Calculated properties

PBEsol on HSE06 geometries predicts that a vanadium dopant on a Hf site in monoclinic hafnium oxide [P2_1/c] (charge -2, spin 3/2, about C1 symmetry, nucleus: O with 3 Hf at 2.07 to 2.12 Å, 2.67 Å from the atom with the most spin) has an isotropic ¹⁷O HFCC of -7.67 MHz, an anisotropic part b of the ¹⁷O hyperfine interaction (A∥ = a_iso + 2b) of -1.03 MHz, a CQ(¹⁷O) of 1.65 MHz and an atomic spin population (Voronoi partitioning) of 0.035 electrons.
r2SCAN on HSE06 geometries predicts that a C–C defect pair (C_Al–C_Al) in corundum (alumina) (charge +3, spin 1/2, about C1 symmetry, nucleus: O with 3 Al at 1.89 to 1.99 Å, with the most spin) (remark: in a test radical the isotropic part was over 25% off the all-electron value) has an isotropic ¹⁷O HFCC of -91.1 MHz and an anisotropic part b of the ¹⁷O hyperfine interaction (A∥ = a_iso + 2b) of -108 MHz.